compound; symmetry; functional; remark; result
Ti2Si2O7; P21/c; r2SCAN+U; -; "modulus of rigidity (G) 75 GPa; modulus of elasticity 195 GPa"
(0001) COSeTh₂ surface; P3m1; r²SCAN; may be polar; surface energy σ 1.2 J/m2